{"compound": "4H-SiC", "space_group": "P63mc", "system": "B on C's site next to vanadium (V, which isn't a vacancy) on Si's site, 4H polytype, charge -1, spin 1/2, on the quasi-cubic site of C and the quasi-cubic site of Si, about Cs symmetry, nucleus: V with 3 C at 1.97 to 1.98 Å and 1 B at 2.00 Å, part of the defect and with the most spin", "method": "PBEsol on HSE06 geometries", "remark": "transition-metal guests' couplings missed their lab check; a mean over unlike nuclei or directions; sensitive to the k-mesh; the orbital term is left out, and may be large", "isotropic part of the ⁵¹V A tensor [MHz]": -48.2, "axial anisotropy (A_∥ − A_iso)/2 of the ⁵¹V hyperfine tensor [MHz]": -61.9}